Computed values

Calculations on ordered BaZr0.5Ti0.5O3 (P4/mmm, no. 123) with optB88-vdW (remark: doubtful) yield an average electron effective mass of 0.71 m0.

With rev-vdW-DF2, we obtain for GaAsP2S6 (P21, no. 4) an average electron effective mass of 0.90 m0.

Calculations on ordered W0.25Mo0.75S2 (P-6m2, no. 187) with r2SCAN yield an average electron effective mass of 0.58 m0.

With GLLB-SC, we obtain for cubic rubidium tribromoplumbate (Pm-3m, no. 221) (fixed CsPbBr3 cell) an average electron effective mass of 0.25 m0.